With GGA-PBEsol, we obtain for CaZnCu (space group P4/nmm) a bulk resistivity × MFP, c direction of 22.23 10⁻¹⁶ Ω m².